| Crystal | Symmetry | Case | Theory | Remark | Result |
|---|---|---|---|---|---|
| Hg₄Mg₂SSe₅ | Cm | +1.5% biaxial strain in (100), no Poisson relaxation | HSE06 | - | lowest zone-centre optic mode frequency (negative when imaginary) 28.03 cm^-1 |
| Cu₃Mg₂P | R3̄m | at the lattice parameters of Mg₂Cu₃As | PBEsol | - | D(E) averaged from about 0.2 eV below to about 0.2 eV above E_F 0.274 states/eV per atom |
| Ba4Zr3PbO12 | Im-3m | - | WC | - | volume per atom 14.8 Å³/atom |
| GaIn₂SeTe₂ | P3̄m1 | +3% biaxial strain in (112̄0), no Poisson relaxation | HSE06 | doubtful | D(E) averaged from about 0.2 eV below to about 0.2 eV above E_F 0.325 states/eV per atom |